oxygen vacancy close to the interface between amorphous Al2O3 and (-201) β-Ga2O3, 0.7 Å into the amorphous Al2O3 from interface 2, at a site bonded to 2 Al + 2 Ga
functional: HSE06
remark: one site in one model; a metastable level; a lower structure may be missing; this method missed its lab check
transition level above valence band of β-Ga2O3 (+2/+1): 3.85 eV
transition level below conduction band of β-Ga2O3 (+2/+1): 0.34 eV
transition level above valence band of amorphous Al2O3 (+2/+1): 3.14 eV
transition level below conduction band of amorphous Al2O3 (+2/+1): 2.30 eV

an O vacancy near the interface of amorphous SiO2 on β-Ga2O3(-201), 1.4 Å into the amorphous SiO2 from interface 1, at a site bonded to 2 Si
functional: HSE06
remark: one site in one model; a metastable level; this method missed its lab check
transition level above valence band of β-Ga2O3 (+1/0): 2.53 eV
transition level below conduction band of β-Ga2O3 (+1/0): 1.66 eV
transition level above valence band of amorphous SiO2 (+1/0): 3.35 eV
transition level below conduction band of amorphous SiO2 (+1/0): 4.12 eV